Simulation summary

[PBEsol] YNa2KI6 (R3), neutral Na vacancy (VNa) (site 2 of 2), periodic cell with 30 atoms: calculated widest gap near the Fermi level = 3.230 eV, calculated gap between filled and empty levels = 0.000 eV
[HSE12] perovskite CuSeO3, Te on the Se site (TeSe), 12.5% Te doping (remark: doubtful): calculated widest gap near the Fermi level = 3.800 eV; vs experiment: undoped CuSeO3 (phase not stated): band gap 3.9 eV
[TM] Ba6S5Te (C2/m), neutral interstitial H atom (H(i)), periodic cell with 36 atoms (remark: doubtful): calculated widest gap near the Fermi level = 0.809 eV
[r2SCAN] CsAgPbF6 (P312), Ga substituting for Pb, 25% Ga: calculated widest gap near the Fermi level = 2.573 eV, calculated gap between filled and empty levels = 0.000 eV